Computed values

When a neutral In vacancy (VIn) in tetragonal Ga1 In1 Li2 Se4 in No. 82 (40-atom host supercell) is calculated with PBEsol, the total magnetic moment per cell is 1 Bohr magnetons and the highest spin magnetic moment among all atomic sites is 0.121 Bohr magnetons.